1. amorphous MoO3 with 4.1 OH per nm² (a model of molybdenum's native oxide), reaction [C6H6N]* + HfCl4 → Cl* + [C6H6N]HfCl3 at a full inhibitor layer of aniline (bound by aniline + OH* → C6H6N* + H2O; 2.7 per nm²), 1.46 nm² cell, gas at 10 Pa: transition-state theory on rev-vdW-DF2//r²SCAN+rVV10 (remark: not checked against measurements; from a constrained structure, not a true saddle; one patch of a glass that a learned potential made; the products lie above the transition state; with estimated vibrations) log10 of the net rate per site in s⁻¹ at 150 °C, ignoring competing reactions -7.2, log10 of the net rate per site in s⁻¹ at 250 °C, ignoring competing reactions -5.9, log10 of the net rate per site in s⁻¹ at 350 °C, ignoring competing reactions -5.1
2. rhodium interstitial in hydrogenated silicon nitride glass (SiN:H), 20 at.% hydrogen, mean over cells' lowest sites: r²SCAN+rVV10 on r²SCAN geometries (remark: not checked against measurements; the glass is a bond-switching model; the guest binds to a flaw of the glass in some cells) double donor level (+/2+) above Ev 0.13 eV
3. amorphous Si3N4 surface with 4.3 NH2 nm⁻² and 4.3 NH nm⁻², reaction Mo(CO)6 → MoC6O6(NH2)* (in which the surface's Si-N bond parts, with what it took from the surface in brackets) at a full inhibitor layer of butylamine (bound by BuNH2 → C4H11N*; 1.7 per nm²), 1.16 nm² cell, gas at 10 Pa: transition-state theory on ωB97M-V//r²SCAN+rVV10 (remark: not checked against measurements; its edge-sharing tetrahedra may be unusually reactive; one patch of a glass that a learned potential made; the product can fall back, so it assumes a further step that takes 1 s; the slab has a lower form; with estimated vibrations) log10 of the net rate per site in s⁻¹ at 150 °C, ignoring competing reactions -11.2, log10 of the net rate per site in s⁻¹ at 250 °C, ignoring competing reactions -9.6, log10 of the net rate per site in s⁻¹ at 350 °C, ignoring competing reactions -9.2
4. Zn and Zr co-doped wurtzite GaN (4.17% and 4.17% of cation sites, respectively), stress-free, one quasi-random Ga44Zn2Zr2N48 cell, uniform polarization reversal through the layered hexagonal structure: r²SCAN (remark: the same calculation in r2SCAN+rVV10 missed its lab check; real films switch at far lower fields) intrinsic switching field from the maximum slope of the energy path, forward 34.6 MV/cm, backward intrinsic coercive field (maximum-slope estimate from the switching path) 34.1 MV/cm
5. 5-layer stack of WSe2 in AbA BcB CaC AbA BaB stacking, sites lettered from the bottom, anions in capitals: LDA (remark: not checked against measurements) interlayer spacing between layers 1 and 2 from the bottom (nearest atomic planes) 3.080 angstrom, interlayer spacing between layers 2 and 3 from the bottom (nearest atomic planes) 3.087 angstrom, interlayer spacing between layers 3 and 4 from the bottom (nearest atomic planes) 3.087 angstrom, interlayer spacing between layers 4 and 5 from the bottom (nearest atomic planes) 3.064 angstrom
6. the reaction BN* → B* + N* on Al/Co-terminated CoAl(110): harmonic transition-state theory on optB88-vdW//rev-vdW-DF2 (remark: the same calculation in rev-vdW-DF2 missed its lab check on barriers) log10 of the rate constant of the forward reaction in s⁻¹ at 200 °C -2.6, log10 of the rate constant of the forward reaction in s⁻¹ at 300 °C 0.2, log10 of the rate constant of the forward reaction in s⁻¹ at 400 °C 2.1, base-10 logarithm of the per-site reverse rate constant in s⁻¹ at 300 °C and unit coverages 2.1
7. silyl-transfer reaction TaF5 + Si2Cl6 → Ta(SiCl3)F4 + SiCl3F in the gas phase: ωB97M-V//ωB97X-D3(BJ) (remark: not checked against measurements) 298 K reaction enthalpy 31.4 kJ mol⁻¹, ΔrG(100 °C, 1 bar) 24.6 kJ mol⁻¹, ΔrG(200 °C, 1 bar) 22.7 kJ mol⁻¹, ΔrG(300 °C, 1 bar) 20.6 kJ mol⁻¹, ΔrG(400 °C, 1 bar) 18.6 kJ mol⁻¹
8. amorphous In-Ga-Zn oxide (In:Ga:Zn = 4:1:1), In atom (bonded to 6 O; 3.66 Å from the defect) at an O vacancy holding one H (charge -1; as H on metal; the missing O was bonded to 3 In and 1 Zn; nearest metals Zn at 1.6 Å, In at 2.1 Å, In at 2.2 Å, In at 3.6 Å and In at 3.7 Å): r²SCAN (remark: not checked against measurements; a learned potential made the glass; it may ionize in a larger cell; metals trap two of the electrons, and in HSE06 such forms are almost never as stable as charge +1; includes a lasting rearrangement of the glass; without the cell's charged background, about 0.2 eV higher per unit of positive charge; with the core hole its sign may differ) initial-state In 1s core-level shift (CLS) from the mean In binding energy in the defect-free film -0.58 eV, initial-state ΔBE(In 1s) vs. the same atom without the defect -0.44 eV
9. Sc(C2H5)Cl2* + H* → ScCl2* + C2H6* on Al3Sc(111) (Al/Sc termination): harmonic transition-state theory on optB88-vdW//rev-vdW-DF2 (remark: the same calculation in rev-vdW-DF2 missed its lab check on barriers) log10 of the forward reaction rate per site in s⁻¹ at unit coverages and 200 °C -0.2, log10 of the forward reaction rate per site in s⁻¹ at unit coverages and 300 °C 2.2, log10 of the forward reaction rate per site in s⁻¹ at unit coverages and 400 °C 4.0, base-10 logarithm of the per-site reverse rate constant in s⁻¹ at 300 °C and unit coverages 2.4
10. Ia-3 In2O3 containing 1.9×10²¹ H atoms/cm³ in place of 4.17% of the O atoms, periodic array of neutral dopants, at the undoped r2SCAN lattice, no spin-orbit coupling: TASK on r²SCAN geometries (remark: not checked against measurements) energy shift upon doping of the lowest component of the split valence band maximum -0.101 eV, Bloch spectral weight of the lowest level of the split VBM 33 %, energy of the second-lowest VBM-derived level in the doped crystal relative to the undoped VBM -0.009 eV, spectral weight of the second-lowest VBM-derived level 58 %
11. isolated neutral B–Bi diatomic system, lowest electronic state found, head-on collision, by centre-of-mass energy: scalar-relativistic ωB97M-V (remark: not checked against measurements; lacks spin-orbit coupling, which matters here) minimum approach distance at an energy of 1 eV 1.658 angstrom, minimum approach distance at an energy of 3 eV 1.557 angstrom, minimum approach distance at an energy of 10 eV 1.376 angstrom, minimum approach distance at an energy of 30 eV 1.151 angstrom, minimum approach distance at an energy of 100 eV 0.881 angstrom
12. intermediate in the gas-phase ligand metathesis TiBr4 + Al(CH3)3 → Ti(CH3)Br3 + Al(CH3)2Br, singlet, with both the old and the new bonds: r²SCAN-D4//ωB97X-D3(BJ) (remark: not checked against measurements) enthalpy at 298 K with respect to the infinitely separated reactants -23.1 kJ mol⁻¹
13. Cl-covered Si(001)-(2×1) with rebonded SB step edges, apart from the reacting sites, reaction Cl* + H* → HCl(g) (recombinative desorption) at two neighbouring rebonded atoms at a step's foot (Ge-Cl and Ge-H), 4.73 nm² cell: r²SCAN+rVV10 (remark: this method missed its lab check on barriers; a state with two lone dangling bonds may have a lower, spin-polarized form; the saddle may be that of another motion) forward activation energy 1.93 eV, Eb,rev referenced to the adsorbed products 0.05 eV, overall energy barrier including desorption (largest rise from any state to a later one) 2.31 eV
14. reaction Ru(acac)3* + O* → Ru(acac)2* + CH3C(O)2CHC(CH3)O* on Ru(10-11), acac: acetylacetonate: optB88-vdW//rev-vdW-DF2 (remark: this method puts whole depositions too far uphill; close to its periodic image, so may depend on the cell's size) energy change of the surface reaction, each species adsorbed on its own 0.30 eV
15. polar orthorhombic (Pca21) ZrO2 with Co on 3.12% of the cation sites and compensating vacancies on 1.56% of the O sites, stress-free, one quasi-random Zr31CoO63 cell: r²SCAN (remark: not checked against measurements) K_VRH 196 GPa, arithmetic mean of the Voigt and Reuss shear moduli 99 GPa
16. C54 titanium disilicide in Fddd, vacancy-assisted diffusion of substitutional phosphorus on silicon sites, path: the lowest for long-range travel along one line: r²SCAN (remark: not checked against measurements) diffusion barrier 0.91 eV
17. 4H-SiC in P63mc, Ge on Si's site next to a vacancy of C, 4H polytype, charge -1, spin 1/2, on the hexagonal site of C and the hexagonal site of Si, about C1 symmetry, nucleus: Ge with 3 C at 1.99 to 2.02 Å, part of the defect, 2.97 Å from the atom with the most spin: PBEsol on HSE06 geometries ⁷³Ge NQCC (eQV_zz/h) 36.5 MHz, spin density integrated over the atom's Voronoi cell 0.075 electrons
18. gas-phase dissociative ionization e⁻ + SiH(vinyl) → Si(vinyl)⁺ + H + 2 e⁻: B2GP-PLYP-D3(BJ)//ωB97X-D3(BJ) (remark: not checked against measurements) thermochemical reaction threshold ΔE(0 K) 9.90 eV
19. GaAs in F-43m, B on Ga's site at the antiphase boundary on (110), after sliding sideways from the ideal structure, charge 0: PBEsol on rescaled r²SCAN geometries (VASP) (remark: not checked against measurements; the reference site may not be converged) ΔE_seg (site adjacent to the fault plane, nearest position, negative = segregation favored) -0.198 eV
20. vapor-phase elimination of atomic H from Ir(O)H2 to give Ir(O)H: PBE0-D3(BJ)//ωB97X-D3(BJ) (remark: not checked against measurements) bond cleavage energy at 0 K 2.85 eV
21. CH3CHCH2 adsorbed on Si-terminated PtSi(011) (axes b < a < c): rev-vdW-DF2 (remark: this method missed its lab check) adsorption energy ΔE_ads (exothermic negative) -1.72 eV, formation energy ΔEf with respect to gaseous CH4 and H2 1.11 eV
22. interstitial H in amorphous Ga-Zn oxide (Ga:Zn = 1:2), 156-atom sample no. 1: HSE06 (relaxed in HSE06) (remark: a learned potential made the glass; not checked against measurements; the RPA puts such levels lower in energy) Ec − E(+1/-1) between the ground-state sites of the two charge states (q = -1: hydride only) -0.25 eV, trap depth below EC of the (+1/-1) level, with the energetically preferred site taken for each charge -0.25 eV
23. pristine (0001) facet of Co, ordered monolayer of the carboxylic acid C9H18O2 (R-COOH → RCOO* + ½ H2, R = octyl), 5.44 molecules per nm², 2 per cell: rev-vdW-DF2 (remark: this kind of calculation missed its lab check) monolayer height, measured from the uncoated surface's highest atom to the molecules' highest atom with H omitted 12.1 angstrom
24. gas-phase dissociative ionization e⁻ + GeCl2(OMe2) → GeCl(OMe2) + Cl⁺ + 2 e⁻: B2GP-PLYP-D3(BJ)//ωB97X-D3(BJ) (remark: not checked against measurements) thermochemical reaction threshold ΔE(0 K) 17.00 eV
25. wurtzite aluminum nitride in P6_3mc, aluminum–nitrogen divacancy (V_Al–V_N), charge +1, spin 1/2, about C1 symmetry, nucleus: Al with 4 N at 1.86 to 1.89 Å, 1.86 Å from the atom with the most spin: DD-PBE0 on HSE06 geometries (remark: the isotropic part lacks core polarization) isotropic ²⁷Al HFCC -28.9 MHz, ²⁷Al anisotropic hyperfine constant b (A∥ = a + 2b) 1.44 MHz
26. hydroxylated m-HfO2(-111) with terminal and bridging OH coverages of 2.3 and 2.3 nm⁻², C atom (bonded to 2 O and C) of intact adsorbed tBuCOOH, coverage 0.76 per nm²: r²SCAN+rVV10 (remark: at best metastable, as a reacted form is lower) minimum C–O bond length 1.25 angstrom, longest C-O bond distance 1.28 angstrom, interatomic distance between bonded C atoms 1.52 angstrom, height along the surface normal, measured from the adsorbate-free slab's topmost heavy atom 1.5 angstrom
27. clean (110) surface of molybdenum, reaction HfCp(NMe2)3 → C11H22HfN3* + H* (by C-H scission; HfCp(NMe2)3 = (cyclopentadienyl)tris(dimethylamido)hafnium), 1.12 nm² cell, gas at 10 Pa: transition-state theory on r²SCAN+rVV10 (remark: this method missed its lab check on sticking probabilities; crowded by its periodic images) activation energy for reaction out of the adsorbed state from the Arrhenius equation at 250 °C 0.31 eV, log₁₀ of the Arrhenius prefactor for the surface reaction starting from the adsorbed state, in s⁻¹, at 250 °C 13.0, log10[k(250 °C)/s⁻¹] for the adsorbed precursor state reacting 9.9, log10 of the rate constant of the reverse reaction in s⁻¹ at 250 °C 1.6, log10 of the reactive sticking probability at 250 °C 0.0
28. solid CuCl2 in C2/m, etch reaction CuCl2(s) + 2 Hacac(g) → Cu(acac)2(g) + 2 HCl(g): rev-vdW-DF2//r²SCAN+rVV10 (remark: only r2SCAN+rVV10 has a lab check's verdict) energy change of the overall reaction per etched atom 1.47 eV
29. wurtzite AlN alloyed with Y at 33.3% of the cation sites, (0001) film at -3% biaxial strain, one quasi-random Al32Y16N48 cell: r²SCAN (remark: not checked against measurements) piezoelectrically stiffened longitudinal sound velocity along the c axis 8.38 km/s
30. gas-phase reaction MoF5 + SiH4 → MoHF4 + SiH3F: ωB97M(2)//PBE0-D3(BJ) (remark: not checked against measurements) ΔH^‡ at 298 K for one step, referenced to isolated reactants 48.3 kJ mol⁻¹
31. isolated neutral Br–Mo diatomic system, lowest electronic state found, spin-unrestricted: scalar-relativistic r²SCAN ⟨S²⟩ at 0.7 Å 0.76, ⟨S²⟩ at 0.8 Å 3.76, ⟨S²⟩ at 0.9 Å 3.76, ⟨S²⟩ at 1 Å 3.76, ⟨S²⟩ at 1.1 Å 0.75, ⟨S²⟩ at 1.2 Å 0.75
32. low-density a-InGaZnO4 (ρ = 4.75 g/cm³), Zn atom (neighbours O at 1.92, 1.97, 2.00 and 2.00 Å; nearest metal Zn at 3.17 Å; 3.14 Å from the defect) at an O vacancy holding one H (charge 0; as H on metal; the missing O was bonded to 2 In and 1 Ga; nearest metals Ga at 1.8 Å, In at 2.0 Å, In at 3.0 Å, Zn at 3.1 Å and In at 3.8 Å): HSE06 on r²SCAN geometries (remark: a learned potential made the glass; this form is never the stable one in HSE06) site-projected s spin magnetisation (PAW sphere) 0.002 electrons, p component of the local spin magnetization in the PAW sphere 0.002 electrons, on-site d spin population (PAW sphere) 0.002 electrons